Compound & Symmetry & Case & Theory & Remark & Minimum Co–Co nearest-neighbor distance [Å] & Shortest Co–Si distance [Å] & Minimum Si–Si nearest-neighbor distance [Å] \\
\hline
cubic cobalt disilicide & Fm$\bar{3}$m & chemical (antisite) disorder, long-range order parameter 0.74, where 1 is ordered and 0 random, begun with parallel moments & DFT (PBEsol) & not fully relaxed & 2.23 & 2.13 & 2.34 \\